Within HSE06, BaMgFeF7 (space group P21/c) is found to have a calculated direct band gap of 5.31 eV.
Fe7Co (space group #10) was studied in r²SCAN+SOC, where its μ_orb of Co (spins ∥ [1 0 0.09]) equals 0.065 μB and its cobalt orbital moment m_orb for S ∥ c equals 0.069 μB.
ordered Cs0.5K0.5BrF (space group #107) was studied in r²SCAN+rVV10, where its electron band mass equals 1.60 m_0.
Within r2SCAN, CuMg3Sn2S8 (space group #44) is found to have a Fermi-level DOS projected onto Cu 3d orbitals (per eV per Cu atom) of 1.43, a Fermi-level DOS projected onto Sn 5s orbitals (per eV per Sn atom) of 0.009, a Fermi-level DOS projected onto Sn 5p orbitals (per eV per Sn atom) of 0.015 and a Fermi-level DOS projected onto S 3p orbitals (per eV per S atom) of 0.42.
Within r2SCAN, Li3CmBi2 (space group #164) is found to have a product of resistivity and electron mean free path along the least favourable axis of 343 ×10⁻¹⁶ Ω m² and a transport spin polarization of 100 %.
Sc3CoPt (space group P-1) was studied in r2SCAN, where its atomic volume equals 18.4 Å³ per atom.
Within r2SCAN, Ni3Te4Se2 (space group #12) is found to have a R at λ = 450 nm of 55 %, a R at λ = 550 nm of 62 %, a R at λ = 633 nm of 65 % and a R at λ = 650 nm of 65 %.
Within r2SCAN, La2Au3Zn4In (space group #115) is found to have an elastic stiffness C11 of 106 GPa, an elastic stiffness C12 of 76.0 GPa, an elastic stiffness C13 of 80.9 GPa, an elastic stiffness C33 of 114 GPa, an elastic stiffness C44 of 33.4 GPa and an elastic stiffness C66 of 13.0 GPa.
Within r2SCAN, BaRh6Sb4 (space group #187) is found to have an atomic volume of 18.9 Å³ per atom.
Within r2SCAN, La3RhGe2 (space group Pnma) is found to have an E_f of -0.96 eV/atom.
Within r2SCAN, ZnMnS2 (space group #156) is found to have an atomic volume of 20.5 Å³ per atom.
Pd5AgAl6 (space group P2/m) was studied in r2SCAN, where its Pd–Al nearest-neighbor distance equals 2.62 angstrom and its Ag–Al nearest-neighbor distance equals 2.69 angstrom.